DFT results

GGA-PBEsol gives K$_{2}$NaTaO$_{8}$ in I-42m, #121 a lowest Γ-point phonon frequency excluding acoustic modes (imaginary reported as negative) of 41.22 cm⁻¹, an average high-frequency dielectric constant of 2.796, a direction-averaged n(0) of 1.672 and a birefringence (n$_{e}$ − n$_{o}$) of 0.004.